1. ordered Cd0.75Zn0.25Se (P3m1): PBEsol electron effective mass 0.06 m0
2. PbO, sheet, -2.4% uniaxial strain in its plane, at right angles to a shortest lattice vector: r2SCAN electron effective mass 0.39 m0